Calculated properties

Formula & Symmetry & System & Theory & Result \\
\hline
TaHfS2Te2 & #156 & Sb_S (next to 3 Ta), 1-in-8 replacement & r²SCAN+D3(BJ) & cell length a 3.673 Å; unit cell dimension c 12.88 Å; average of the 3 shortest interatomic distances from the doping site 2.792 Å; change in average atomic volume 1.808 % \\
TiZrHfS6 & #8 & - & HSE06+D3 & cell length a 13.42 Å; lattice constant b 3.561 Å; unit cell dimension c 8.581 Å; density 4.314 g/cm3; mean nearest-neighbor separation 2.471 Å; conventional unit cell angle β 106.8 ° \\